Computed values

When the tetragonal (P42/nmc) phase of HfO2 with cation-site Nb on 3.12% of cation sites and anion-site N on 1.56% of anion sites (zero pressure, one Hf31NbO63N SQS) is calculated with r2SCAN (remark: the same calculation in r2SCAN+rVV10 missed its lab check; the tetragonal cell has distorted in this method), the energy relative to the polar orthorhombic Pca2_1 phase is 68.7 meV per formula unit.
We ran r2SCAN on P(O) in monoclinic HfO2 (space group P21/c) (at the O site with 4 Hf neighbors (average distance 2.20 Å), spin moment 1 μB in the +4 charge state and 0 μB in the +3 charge state) (remark: it has rearranged away from the named sites; one charge is never the lowest (negative U); such barriers missed their lab check, and real ones can be far lower) and found that its classical activation energy for electron capture at charge +4, from the CC diagram is 2.13 eV and its activation barrier for capture of an electron at charge +4, Marcus model is 2.02 eV.
When O2* dissociation to 2 O* on Rh(111) pre-covered with 4.0 Cl atoms/nm² (in-plane cell area 1.01 nm²) is calculated with harmonic transition-state theory on RPBE//rev-vdW-DF2, the log10(k_f/s⁻¹) at 200 °C is 10.5, the log10(k_f/s⁻¹) at 300 °C is 10.9, the log10(k_f/s⁻¹) at 400 °C is 11.2 and the log10 of the reverse rate coefficient in s⁻¹ per surface site at 300 °C, for unit coverages of the reacting species is -6.6.
When gaseous MoCp(allyl)(CO) (name: (allyl)(carbonyl)(cyclopentadienyl)molybdenum) is calculated with ωB97M-V//ωB97X-D3(BJ) (remark: not checked against measurements; a ground state's spin is unsure), the VIE is 6.86 eV, the adiabatic ionization energy is 6.22 eV, the vertical electron affinity (VEA) is 0.86 eV and the AEA is 1.24 eV.
We ran r2SCAN+rVV10 on the Ga2S3 analogue of monolayer α-In2Se3 (at +1% biaxial strain, in a form with sixfold metals and the middle anion moved along a lattice vector, on the polar form's lattice) (remark: not checked against measurements) and found that its total-energy difference E − E(polar) is 72.98 meV per 5-atom cell.
We ran HSE06 ΔSCF on r2SCAN+rVV10 geometries on a C atom (in C8H18MoN2; bonded to 3 H and C; one of 6 alike) of the adsorbed product of the step O-H* + O-Mo(NtBu)2(NMe2)* → (O)2Mo(NtBu)2* + HNMe2 (earlier: Mo(NtBu)2(NMe2)2 binds at O-H and loses NMe2 as HNMe2) on amorphous SiO2 with 4.1 OH per nm² (coverage 0.69 per nm²) (remark: its lab check passed, but had no case like this; one small patch, and a learned potential made the glass; the surface is metastable, as it has a lower form; the product may have lower forms) and found that its C 1s core-level binding energy (CLBE, from the surface's pre-adsorption vacuum level, aligned to one measured peak) is 290.03 eV.
We ran scalar-relativistic Hartree-Fock on the isolated neutral In–Ba diatomic system (energies in the center-of-mass system, classical scattering by the repulsive branch of the lowest state identified) (remark: not checked against measurements) and found that its diffusion cross section at 100 eV is 6.07 Å², its diffusion cross section at 300 eV is 3.76 Å², its diffusion cross section at 1000 eV is 2.13 Å² and its diffusion cross section at 3000 eV is 1.13 Å².
We ran r2SCAN+rVV10//rev-vdW-DF2 on C2H4 adsorbed on the C2H5-precovered Al-terminated θ-CuAl2(001) surface (4.1 C2H5/nm²) (in-plane cell area 1.46 nm²) (remark: the same calculation in rev-vdW-DF2 missed its lab check on clean surfaces; the surface itself rearranges) and found that its energy of adsorption (negative = exothermic) is -1.31 eV and its coverage-induced change in adsorption energy from the clean surface (positive if weaker) is 0.13 eV.
When an O atom (bonded to 2 In and 2 Zn at 1.95 to 2.20 Å) in underdense amorphous InGaZnO4 of density 4.75 g/cm³ (melt-quench model no. 4, without defects) is calculated with r2SCAN with semicore states (remark: such values missed their lab check; a learned potential made the glass), the electric quadrupole coupling constant C_Q of the O-17 nucleus is -1.22 MHz.
We ran HSE06 on r2SCAN+rVV10 geometries on a freestanding (001)-oriented film of θ-phase Al2O3 (C2/m, 5 cation layers thick) (indexing cell: 11.8 × 2.9 × 5.6 Å, adsorbates: none) (remark: not checked against measurements; the k-mesh can miss a band edge) and found that its depth of the bulk conduction band minimum below the higher of the two surface vacuum levels is 2.74 eV and its electron affinity χ of the lower-E_vac face, referenced to the bulk conduction band minimum is 2.39 eV.
When the homogeneous gas-phase silylation step ScBr3 + Si2H6 → Sc(SiH3)Br2 + SiH3Br is calculated with CCSD(T)//ωB97X-D3(BJ) (remark: not checked against measurements), the enthalpy of reaction at 298 K is 140.4 kJ mol⁻¹.
When a Cl atom (in Cl4Ta; bonded to Ta, and to Ti of the surface; Cl-Ta 2.43 Å, Cl-surface Ti 2.43 Å; one of 2 alike) of reacted TaCl5 (split into Cl4Ta (on Si and Ti) and Cl (on Ti)) on clean C54 TiSi2(001) surface (at a coverage of 0.64/nm²) is calculated with r2SCAN ΔSCF on r2SCAN+rVV10 geometries (remark: not checked against measurements; the thin slab distorts; the surface is metastable, as it has a lower form; other products may be lower), the Cl 2p3/2 XPS chemical shift (work function of the adsorbate-free surface added) from the average of the chemically distinct Cl atoms bonded to Ta in gas-phase TaCl5 is -2.81 eV, the initial-state part of the Cl 2p3/2 shift (relative to Cl bonded to Ta in gaseous TaCl5, the mean over its unlike such atoms, after adding the adsorbate-free surface's work function) is -0.65 eV and the final-state (screening) part of the Cl 2p3/2 shift (relative to Cl bonded to Ta in gaseous TaCl5, the mean over its unlike such atoms, after adding the adsorbate-free surface's work function) is -2.16 eV.
We ran ωB97X-V on the gas-phase protonolysis TS for WF6 + HCOOH → W(HCOO)F5 + HF (on the S = 0 spin surface) and found that its r_W–F (breaking bond) is 2.71 angstrom, its Mayer bond order (MBO) of the W–F bond being broken is 0.17, its r_H–O (breaking bond) is 1.61 angstrom, its Mayer bond order (MBO) of the H–O bond being broken is 0.13, its bond-forming W···O distance is 1.93 angstrom and its Mayer bond order of the incipient W···O bond is 0.96.
We ran DD-PBE0 on interstitial H in amorphous Ga-Zn oxide (Ga:Zn = 2:1) (mean over samples) (remark: a learned potential made the glass; the activation energy is too high, to judge by measurements) and found that its long-range migration enthalpy E_m from the ground-state site, q = +1 is 1.38 eV.
We ran r2SCAN-D4/SMD//B3LYP-D4 on Si-N bond breaking by HF (aqueous, SiO_xN_y cluster model Si(OSiH3)2(NH2)-NHSiH3) (3 added explicit waters, c(etchant) = 1 mol/L, along the associative path) (remark: this method missed its lab check; probably overstates the barrier, as another protonated group would leave first; ωB97M-V's Si-N barriers are far below those from measured etch rates) and found that its ΔG‡ at 25 °C (maximum rise in G from the reactants or any prior minimum) is 42.1 kJ mol⁻¹ and its base-10 logarithm of the per-bond Eyring rate in s⁻¹ at 25 °C and an etchant concentration of 1 mol L⁻¹ is 5.4.
We ran r2SCAN+rVV10 on a polar o-phase (Pca21) Hf0.5Zr0.5O2(001) capacitor with VO2-terminated SrVO3(001) top and bottom electrodes shorted together (8 cation planes thick, ordered alloy, cubic perovskite SrVO3 strained to fit the film, abrupt single-domain model, polarization counted from cubic fluorite, planes counted from the interface that the polarization points away from) (remark: not checked against measurements; the electrode is strained by up to 6.8%; an electrode reconstructed) and found that its local density of states at the Fermi energy in cation plane 7 is 0.0046 per eV per cation and its local density of states at the Fermi energy in cation plane 8 is 0.048 per eV per cation.
We ran PBEsol on rescaled r2SCAN geometries on ZrN (space group Fm-3m) and found that its bulk electronic density of states at E_F is 0.324 states/(eV atom).
We ran r2SCAN+rVV10 on ZrCp(NMe2)3 adsorbed on bare TiN(100) (coverage 0.86 per nm², intact) (remark: this method missed its lab check) and found that its adsorption energy, defined as E(adsorbate/surface) − E(surface) − E(free adsorbate) is -2.44 eV.
When an H atom (neighbours Zn at 1.67 Å (which has 3 O), Zn at 1.68 Å (3 O); nearest O at 2.88 and 3.03 Å) at an O vacancy holding one H (charge +1; as H on metal; the missing O was bonded to 1 In and 3 Zn; nearest metals Zn at 1.9 Å, Zn at 1.9 Å, Zn at 2.5 Å, In at 2.7 Å and In at 3.3 Å) in indium zinc oxide (amorphous, 1 In per 3 Zn) is calculated with LAK on r2SCAN geometries (remark: such values missed their lab check, which had only other elements; a learned potential made the glass; the structure isn't a minimum in HSE06), the ²H quadrupole coupling constant C_Q is 0.054 MHz and the quadrupolar asymmetry is 0.62.
We ran DLPNO-CCSD(T)/CBS//B3LYP-D4 plus ωB97M-V/SMD solvation on water attack on Si(SiH3)2F-H (a cluster analogue of silicon) with Si–H bond rupture in aqueous media (extra explicit H2O: 3, medium: pure water, mechanism: associative) (remark: this method missed its lab check; in ωB97M-V/SMD it lies below a neighboring minimum, so is no barrier from that side) and found that its Gibbs free energy of the first transition state (Si-O bond formation and 2 H transfers) relative to the separated reactants at 25 °C is 84.0 kJ mol⁻¹.
When gaseous Bi(NMe2) (name: (dimethylamido)bismuth) is calculated with B2GP-PLYP-D3(BJ)//ωB97X-D3(BJ) (remark: not checked against measurements; a ground state's spin is unsure), the VIE is 7.07 eV, the vertical electron affinity (VEA) is 0.85 eV and the AEA is 1.02 eV.
When the dissociation of adsorbed cyclo[CH(SiI)CHCHCHCH] into adsorbed Cp and SiI on the Si-terminated (10-11) surface of hexagonal MoSi2 is calculated with RPBE//rev-vdW-DF2 (remark: not checked against measurements), the reaction energy relative to isolated adsorbed species, without coadsorbate interactions is 0.17 eV.
We ran HSE06 on r2SCAN geometries on a Ga atom (neighbours O at 1.86, 1.89 and 1.91 Å; nearest metal Ga at 3.13 Å; 1.99 Å from the defect) with the most spin in its sphere at an O vacancy (charge +1; the missing O was bonded to 3 Ga; nearest metals Ga at 2.0 Å, Ga at 2.0 Å, Ga at 2.4 Å, In at 3.4 Å and Ga at 3.7 Å) in amorphous In-Ga oxide (In:Ga = 1:1) (remark: a learned potential made the glass; it may ionize in a larger cell; this form is never the stable one in HSE06) and found that its s-projected atomic spin population (PAW sphere) is 0.186 electrons, its p-orbital spin population in the atom's PAW sphere is 0.120 electrons and its d-projected spin population within the atomic PAW sphere is 0.003 electrons.
When an O atom (bonded to 1 Ga and 2 Zn; 2.81 Å from the defect) at an O vacancy (charge 0; the missing O was bonded to 1 Ga and 2 Zn; nearest metals Zn at 1.6 Å, Ga at 1.6 Å, Zn at 2.2 Å, Zn at 2.6 Å and Ga at 3.3 Å) in a-In–Ga–Zn–O with cation ratio In:Ga:Zn = 1:3:6 is calculated with r2SCAN (remark: such values missed their lab check; a learned potential made the glass), the electric quadrupole coupling constant C_Q of the O-17 nucleus is 4.23 MHz and the quadrupolar asymmetry is 0.51.